With r2SCAN+rVV10, we obtain for K₂TeS₂ (space group Cmc2₁) a volume of 28.7 Å³ per atom.
With r²SCAN, we obtain for OsTeS (space group P2₁3) a volume of 18.5 Å³ per atom.
With PBEsol, at 300 K with vibrations, we obtain for LaThP₂ (space group R3̄m) a volume at 300 K with vibrations by PBEsol of 25.64 Å³ per atom.
With rev-vdW-DF2, we obtain for Hf₂Te₃I (space group P3m1) a volume of 30.1 Å³ per atom.
Calculations on LuYCu₂S₄ (space group P3m1) with r²SCAN yield a net moment of 0.00 μB per atom.
With r²SCAN, we obtain for CaPt₂P₂ (space group I4/mmm) a net moment of 0.00 μB per atom.
With r²SCAN, we obtain for KNaAu (space group Pnma) a width of the clear window above the lowest plasmon of 0.33 eV, a width of the hyperbolic range of photon energy of 0.00 eV, a chroma C* of 35, a lightness L* of 77, a redness a* of -5 and a yellowness b* of 35.
Calculations on BaNiN (space group P4₂/mmc) with r2SCAN+rVV10 yield a width of the hyperbolic range of photon energy of 0.21 eV, a chroma C* of 6, a lightness L* of 58, a redness a* of 6, a yellowness b* of 0.00 and a least plasma energy over polarisations of 0.73 eV.